Computed values

Q: What does EAM (force field) give for tetragonal Co13Au2Ni12 [I4/mmm] (far pair)?
A: The pair association energy (negative favors association) is -0.071 eV.

Task: estimate the PET-OMat-S (machine-learned potential) result for La2Ti13Se12 [P1] (close pair) (remark: doubtful: the cells may differ in a second way, such as a distortion that only some of them made, so their differences needn't come from the stated change).
Answer: pair association energy (negative favors association) 0.231 eV

Q: What does MACE-MPA-0+D3(BJ) (machine-learned potential) give for triclinic Zn6AgTi7O21 [P1] (close pair)?
A: The pair association energy (negative favors association) is 0.216 eV.

Q: What does DFT (PBEsol) give for monoclinic Pb6Sn2Se2AsTe5 [Cm] (close pair) (remark: doubtful: the cell, or its vacuum, may be too small for this result)?
A: The pair association energy (negative favors association) is -0.074 eV.